Calculations on an interstitial bromine atom in vanadium silicide VSi₂ in P6₂22 (most stable configuration, Br on the site of a displaced Si atom, 5 V and 9 Si neighboring Br, host Si left off lattice positions, Br from HBr with H₂ evolution) with r2SCAN meta-GGA (remark: not checked against measurements; the lowest interstitial has a host atom off its site, which may take a high barrier to reach; in the undisturbed crystal it would dissolve less, bind to vacancies much more strongly and perhaps move faster) yield a solution energy E_sol excluding zero-point energy of 8.56 eV and a ZPE-corrected solution energy of 8.57 eV.
Calculations on an O atom (in C5HF6O2; bonded to C, and to Ti of the surface; one of 2 alike) of reacted hexafluoroacetylacetone (enol) (split into C5HF6O2 (on Ti) and H (on O)) on bare rutile TiO2(110) (coverage 0.87 per nm²) with r²SCAN on r²SCAN+rVV10 geometries (remark: other products may be lower) yield a net Bader charge of the oxygen atom in the ground state of -1.21 e, a Bader charge on O in the core-hole state, including the charge of the hole of -0.74 e and a change in adsorbate Bader electron population from the ground state to the core-hole state (overestimates electron transfer) of 0.23.
Calculations on a surface Pd atom (bonded to 9 Pd, and to W of the adsorbate; 0.1 Å above the adsorbate-free surface's top heavy atom; one of 3 alike) beside the adsorbed product of the step WF6 → WF5* + F* on Pd(111) (clean surface) (at a coverage of 0.95/nm²) with RPBE ΔSCF on r²SCAN+rVV10 geometries (remark: its lab check passed, but had no case like this; the product may have lower forms) yield a Pd 3d5/2 binding energy (referenced to the Fermi level, calibrated to one measured line) of 335.34 eV and a Pd 3d5/2 CLS relative to the substrate component of 0.25 eV.
Calculations on a vanadium dopant on a tungsten site in tungsten oxide WO₃ in P2₁/c (growth conditions chosen to minimise the dopant's formation energy, chemical potentials of -5.89 eV (V) and -5.96 eV (W) referenced to the elements) with r²SCAN with HSE06 band edges (remark: not checked against measurements) yield a formation energy in the +3 charge state with the Fermi level at the valence band maximum of -1.44 eV, a formation energy in the +2 charge state with the Fermi level at the valence band maximum of -0.68 eV, a formation energy in the 0 charge state with the Fermi level at the valence band maximum of 2.10 eV and a formation energy in the -1 charge state with the Fermi level at the valence band maximum of 2.92 eV.
Calculations on N/a-HfO₂ (bare surface) (surface coverage 0.84 /nm²) with r²SCAN+rVV10 (remark: one small patch, and a learned potential made the glass; a bond of the surface opens) yield a shortest N(adsorbate)-Hf(surface) bond length of 2.20 angstrom and a shortest N(adsorbate)-O(surface) bond length of 1.35 angstrom.
Calculations on an O atom (bonded to 2 Ga and 2 Zn; to 2 Ga and 1 Zn without the defect; 3.39 Å from the defect) at an O vacancy holding one H (charge -1; as H on metal; the missing O was bonded to 2 Ga and 2 Zn; nearest metals Zn at 1.3 Å, Ga at 1.9 Å, Ga at 2.4 Å, Zn at 2.5 Å and Zn at 2.9 Å) in a-In–Ga–Zn–O with cation ratio In:Ga:Zn = 1:1:4 with HSE06 on r²SCAN geometries (remark: such values missed their lab check; a learned potential made the glass; metals trap two of the electrons, and in HSE06 such forms are almost never as stable as charge +1; the sign means little, as η is near 1) yield a ¹⁷O quadrupolar coupling constant C_Q of 3.60 MHz.
Calculations on layered hexagonal (held flat) AlN with Mg on 25% of the cation sites and Hf on 25% of the cation sites, with the dopants confined to every second basal plane (stress-free, Al24Mg12Hf12N48 cell) with DFT (PBEsol) (remark: not checked against measurements) yield an a-axis length of 3.496 angstrom and a c-axis length of 4.347 angstrom.
Calculations on platinum diffusing interstitially in rutile O₂Sn in P4₂/mnm (path: the lowest for long-range travel along one line, charge +2) with HSE06 hybrid DFT (remark: not checked against measurements) yield a ΔP_min, lowest principal value of the transition-state elastic dipole tensor less the orientational average of the ground-state one (P > 0 for expansion) of -2.7 eV, a ΔP2 (ΔP1 ≤ ΔP2 ≤ ΔP3), principal values of the saddle-point elastic dipole minus the orientation-averaged ground-state dipole, positive = expansive of 0.4 eV and a largest principal value of the saddle-point elastic dipole tensor relative to the orientationally averaged ground-state dipole tensor (positive for lattice expansion) of 0.4 eV.
With harmonic transition-state theory on optB88-vdW//rev-vdW-DF2, we obtain for the reaction Ru(acac)2(CO)2* + H* → Ru(acac)(CO)2* + Hacac* on Ru(10-15) precovered with 8.9 H per nm² (1.69 nm² cell, Hacac: acetylacetone (enol), acac: acetylacetonate) (remark: the same calculation in rev-vdW-DF2 missed its lab check on clean surfaces' barriers; DFT didn't follow the whole path; may be too fast, as any rise to the separated fragments isn't counted) a lg(kf/s⁻¹) at 200 °C, site-normalised, unit coverages of 1.6, a lg(kf/s⁻¹) at 300 °C, site-normalised, unit coverages of 3.8 and a lg(kf/s⁻¹) at 400 °C, site-normalised, unit coverages of 5.3.
With r²SCAN+rVV10 with HSE06 band edges, we obtain for interstitial B in 3R-MoS2 in R3m (remark: a lower state may be missing; a charge may not be stable) a lower limit of the stable charge states of -2 e.
With ωB97X-D3(BJ), we obtain for gaseous GeF(hmds) (name: (bis(trimethylsilyl)amido)fluorogermanium) a zero point energy (ZPE) of 6.346 eV.
With ωB97X-D3(BJ), we obtain for the activated complex in the gas-phase protolytic reaction between Rh(NH₂)F₅ and NH₃ that yields Rh(NH₂)₂F₄ and HF (reaction path with spin multiplicity 2) a d(Rh–F) of the breaking bond of 2.14 angstrom, a Mayer bond order of the scissile rhodium–fluorine bond of 0.39, a d(H–N) of the breaking bond of 1.36 angstrom, a Mayer bond order of the scissile hydrogen–nitrogen bond of 0.33, a Rh-N distance (forming bond) of 2.02 angstrom and a BO_Mayer(Rh–N) of the forming bond of 0.94.
With PBEsol at r²SCAN's lattice, we obtain for N on P's site next to O on P's site in zinc-blende GaP in F-43m (charge 0, Cs symmetry, local vibrational mode: the highest of 5) a harmonic vibrational frequency (64-site supercell, single k-point) of 484 cm^-1.
With RPBE-D3//r²SCAN+rVV10, we obtain for EtOH adsorbed on bare 4H-SiC(11-20) (coverage 0.93 per nm², reacted: split into C2H5O (on Si) and H (on C), 1 O-H bond opened) (remark: the same calculation in r2SCAN+rVV10 missed its lab check; other products may be lower) a reactive adsorption energy from the gas (negative if exothermic) of -3.14 eV.
With HSE06 ΔSCF, we obtain for an In atom (bonded to 4 O at 2.02 to 2.19 Å and 1 N at 2.28 Å; bonded to the added N; 0.1 Å into the amorphous InGaZnO4 from the interface) at an O vacancy with added N (charge +1; 0.3 Å into the amorphous InGaZnO4 from the interface) in a stack of all-amorphous SiO₂-on-InGaZnO₄ stack (remark: atoms' shifts narrowly missed their lab check; one small model of the interface; includes a wider rearrangement of the stack) an In 3d core-level shift with respect to the mean binding energy in the interior of a-InGaZnO₄ without the defect of 0.49 eV.
Calculations on a C atom (in C4H9Si; bonded to 2 H and Si, and to Si of the surface; one of 3 alike) of reacted SiMe4 (split into C4H9Si (on Si) and 3 × H (on N)) on β-Si₃N₄ (0001) surface without adsorbates (at a coverage of 0.67/nm²) with r²SCAN on r²SCAN+rVV10 geometries (remark: the surface is metastable, as it has a lower form; other products may be lower) yield a net Bader charge of the carbon atom in the ground state of -1.38 e, a Bader charge on C in the core-hole state, including the charge of the hole of -1.67 e and a change in adsorbate Bader electron population from the ground state to the core-hole state (overestimates electron transfer) of 0.27.
Calculations on an osmium dopant on a silicon site in α-quartz O₂Si in P3₂21 (+2 charge state, S = 1, near-C2 symmetry) with HSE06 hybrid DFT (remark: the ground state is unsure) yield a total spin population on the O atoms of 0.86 electrons, a total spin population on the Os atoms of 1.11 electrons and a total spin population on the Si atoms of 0.02 electrons.
With CCSD(T)//ωB97X-D3(BJ), we obtain for the gas-phase ion-pair formation e⁻ + HfBr(NMe2) → HfBr⁻ + NMe2⁺ (rearranged) + e⁻ (remark: not checked against measurements; the spin-orbit correction may lower a closed shell slightly too much) a thermochemical threshold Eth(0 K) of 9.36 eV.
Calculations on Mg solute at the Σ9(114)[11̄0] STGB in fcc Ir (1 solute atom per 1.25 nm²) with r2SCAN meta-GGA (remark: this method missed its lab check) yield a segregation energy at the preferred site with respect to the substitutional position in bulk Ir (negative = exothermic) of -0.73 eV.
With r2SCAN meta-GGA, we obtain for cleavage along the (101) plane of titanium silicide TiSi in Pnma (FeB-type structure, b < c < a setting, cleaved across a 0.38 Å interplanar gap, Ti-terminated on both faces) (remark: r2SCAN probably overstates the clean faces' magnetism) a tensile stress across the cleavage plane when rigidly opened by 1.4 Å of 18.2 GPa, a tensile stress across the cleavage plane when rigidly opened by 1.9 Å of 9.70 GPa, a tensile stress across the cleavage plane when rigidly opened by 2.6 Å of 4.79 GPa and a tensile stress across the cleavage plane when rigidly opened by 3.6 Å of 1.92 GPa.
With r²SCAN+rVV10, we obtain for zinc blende Zn0.67Mg0.33O with Ge on 4.17% of the cation sites and compensating vacancies on 4.17% of the cation sites (stress-free, one quasi-random Zn28Mg16Ge2O48 cell) (remark: not checked against measurements) an a-axis length of 4.550 angstrom.
With DFT-LDA, we obtain for wurtzite-structure GaN containing 8.33 at.% beryllium and 8.33 at.% zirconium relative to total cations (zero stress, single Ga₄₀Be₄Zr₄N₄₈ SQS, lowest-energy unconstrained switching path found, 48 f.u. reversed) (remark: not checked against measurements) a ferroelectric switching barrier of 102.7 meV per formula unit.
With r²SCAN+rVV10, we obtain for vacancy-compensated Tb-doped HfO₂ (monoclinic, P21/c) with 18.8% Tb on cation sites and 4.69% vacancies on O sites (unstressed, disorder represented by a single Hf₂₆Tb₆O₆₁ quasirandom cell) (remark: not checked against measurements) a shortest pseudocubic lattice parameter of 5.179 angstrom, an intermediate pseudocubic lattice parameter of 5.206 angstrom and a largest pseudocubic lattice parameter of 5.318 angstrom.
Calculations on an ordered monolayer of the carboxylic acid C8H8O2 (R-COOH → RCOO* + H*, R = benzyl, H* on a surface anion) on bare α-Al2O3(0001) (5.11 molecules per nm², 2 per cell) with r²SCAN+rVV10 on rev-vdW-DF2 geometries (remark: not checked against measurements; includes a rearrangement of the surface) yield a reaction energy per molecule relative to the uncoated surface and gas-phase molecules (negative = favorable) of -2.79 eV.